Calculated properties

LiPbAs in P4_2/mmc | optB88-vdW | calculated band gap: 0.00 eV
BiO2 in P4_2/mnm | DFT (r2SCAN) | a: 5.111 Å | unit-cell parameter c: 3.540 Å | mass per unit volume: 8.656 g/cc | mean nearest-neighbor separation: 2.223 Å | shortest Bi nearest-neighbour distance: 2.223 Å | maximum distance from Bi to its first-shell neighbors: 2.251 Å
Sr2ScTaO6 in P4/mmm | DFT (PBE) | volume: 13.7 Å3/atom
CdZn3Se2Te2 in Pm, at 1.5 GPa | HSE06@PBE | calculated band gap: 1.47 eV